DFT-r2SCAN run on diffusion of the interstitial O along the coincidence interface of IrAl(110) with Ta-terminated WC-type TaN(0001), 9:16 supercell match, relative rotation 5.9°, with the strain (-0.4% and -4.2%) applied to TaN (remark: this method missed its lab check; an idealized interface) finished: ΔE_seg (reference: same defect in bulk IrAl, negative = segregation favored) = -3.61 eV